Computed values

FO4Rb3(100) surface (space group I4/mmm), 4.0 Å film; SevenNet-0 (machine-learned potential); surface energy 0.24 J/m2